r²SCAN+rVV10 on r²SCAN geometries run on Mo (Im-3m), cleavage through a sheet of Re on Mo sites in the (100) plane, 2.52 Re per nm² or 1 per 4 primitive cells of the plane, neutral cell, cut between atomic planes 1.58 Å apart (remark: the same calculation in r2SCAN missed its lab check; r2SCAN probably overstates the clean faces' magnetism) finished: change in relaxed ideal work of fracture per Re atom (energy at the new surface minus that in the bulk, negative if embrittling) = 0.13 eV, relative change in relaxed cleavage energy compared with the pristine crystal = 0.7 %